Simulation summary

When WCl₆(g) + 3 SiH₄(g) → W(s) + 3 SiCl₂(g) + 6 H₂(g) is calculated with ωB97M-V with measured sublimation enthalpies (remark: this method missed its lab check), the reaction enthalpy at 298 K is -0.96 eV.
When the reaction Ir(hfac)(CO)2(g) + 15/2 O3(g) → Ir(s) + 5/2 CF2O(g) + 9/2 CO2(g) + 15/2 O2(g) + HF(g) (hfac: hexafluoroacetylacetonate) is calculated with ωB97M(2) with measured sublimation enthalpies (remark: the same calculation in ωB97M-V missed its lab check), the reaction enthalpy at 298 K is -30.43 eV.
We ran CCSD(T) with measured sublimation enthalpies and rev-vdW-DF2's formation energy of the solid on the gas-to-solid reaction forming one TiSi(s) from TiCl₄(g) and 3 SiH₃N(CH₃)₂(g), with 3 CH₃NCH₂(g), 2 SiCl₂(g) and 6 H₂(g) as by-products and found that its reaction enthalpy at 298 K is 6.43 eV.
When the reaction Ru(Me-amd)2(CO)2(g) + 10/3 O3(g) → Ru(s) + 6 CO2(g) + 4 HCN(g) + 7 H2(g) (Me-amd: N,N'-dimethylacetamidinate) is calculated with ωB97M-V with measured sublimation enthalpies (remark: this method missed its lab check), the reaction enthalpy at 298 K is -21.95 eV.
We ran ωB97M(2) with measured sublimation enthalpies and rev-vdW-DF2's formation energy of the solid on the reaction 5 Mo((CH3)3CN)2(N(CH3)2)2(g) + 3 SiHCl3(g) → Mo5Si3(s) + 15/2 CH3C(CH2)CH3(g) + 10 CH3NCH2(g) + 10 HCN(g) + 12 H2(g) + 9 HCl(g) (remark: the same calculation in ωB97M-V missed its lab check) and found that its reaction enthalpy at 298 K is 30.88 eV.
When the reaction Ni(acac)2(g) + 2 SiH4(g) → NiSi2(s) + 2 CH2CCHCCH(g) + 3 H2(g) + 4 H2O(g) (acac: acetylacetonate) is calculated with ωB97M(2) with measured sublimation enthalpies and rev-vdW-DF2's formation energy of the solid (remark: the same calculation in ωB97M-V missed its lab check), the reaction enthalpy at 298 K is 6.02 eV.
We ran CCSD(T) with measured sublimation enthalpies and rev-vdW-DF2's formation energy of the solid on the reaction TiCpCl3(g) + 7/2 SiH2Cl2(g) → TiSi2(s) + 3/2 SiCl2(g) + 5/2 C2H2(g) + 7 HCl(g) and found that its reaction enthalpy at 298 K is 12.35 eV.
We ran CCSD(T) with measured sublimation enthalpies and rev-vdW-DF2's formation energy of the solid on the reaction TaH3Cp2(g) + 2/3 Si3H8(g) → TaSi2(s) + 2 CpH(g) + 19/6 H2(g) and found that its reaction enthalpy at 298 K is -0.93 eV.
When the reaction ScCp3(g) + 5/4 SiH3Cl(g) → ScSi(s) + 3 CpH(g) + 1/4 SiHCl3(g) + 1/2 HCl(g) is calculated with ωB97M-V with measured sublimation enthalpies and rev-vdW-DF2's formation energy of the solid (remark: this method missed its lab check), the reaction enthalpy at 298 K is 1.78 eV.
We ran ωB97M-V with measured sublimation enthalpies on the reaction Ni(Me-amd)2(g) + 3 chd(g) → Ni(s) + 3 C6H6(g) + 2 C2H4(g) + 4 HCN(g) + 6 H2(g) (Me-amd: N,N'-dimethylacetamidinate, chd: 1,3-cyclohexadiene) (remark: this method missed its lab check) and found that its reaction enthalpy at 298 K is 4.59 eV.
When the reaction 5 Ti(CH3)Cl3(g) + 54 SiH2I2(g) → Ti5Si3(s) + 36 SiHI3(g) + 15 SiH3Cl(g) + 11 H2(g) + 5 CH4(g) is calculated with ωB97M(2) with measured sublimation enthalpies and rev-vdW-DF2's formation energy of the solid (remark: the same calculation in ωB97M-V missed its lab check), the reaction enthalpy at 298 K is -6.06 eV.
We ran CCSD(T) with measured sublimation enthalpies and rev-vdW-DF2's formation energy of the solid on the reaction Ru(dmbd)(CO)3(g) + Al(CH3)3(g) → RuAl(s) + 9/4 CHCCCH(g) + 3 CO(g) + 29/4 H2(g) (dmbd: 2,3-dimethylbutadiene) and found that its reaction enthalpy at 298 K is 11.58 eV.
When the reaction Al(C2H5)3(g) + 1/3 [CuCl]3(g) → Cu(s) + Al(C2H5)2Cl(g) + 1/2 C2H4(g) + 1/2 C2H6(g) is calculated with CCSD(T) with measured sublimation enthalpies, the reaction enthalpy at 298 K is -1.08 eV.
When the reaction Mo(CH2CHCH2)Cp(CO)2(g) + 21/2 O2(g) → Mo(s) + 8 CO2(g) + 2 CO(g) + 5 H2O(g) is calculated with ωB97M(2) with measured sublimation enthalpies (remark: the same calculation in ωB97M-V missed its lab check), the reaction enthalpy at 298 K is -44.85 eV.
When the reaction Co(tmeda)Cl2(g) + 3 Al(C2H5)3(g) → CoAl(s) + 2 AlCl(g) + 11 C2H4(g) + 2 HCN(g) + 15/2 H2(g) (tmeda: tetramethylethylenediamine) is calculated with ωB97M(2) with measured sublimation enthalpies and rev-vdW-DF2's formation energy of the solid (remark: the same calculation in ωB97M-V missed its lab check), the reaction enthalpy at 298 K is 12.83 eV.
When the reaction 7/2 [Al(N(CH3)2)3]2(g) + [NiCl2]2(g) → Ni2Al3(s) + 4 Al(N(CH3)2)2Cl(g) + 13 CH3NCH2(g) + 13/2 H2(g) is calculated with ωB97M(2) with measured sublimation enthalpies and rev-vdW-DF2's formation energy of the solid (remark: the same calculation in ωB97M-V missed its lab check), the reaction enthalpy at 298 K is 16.88 eV.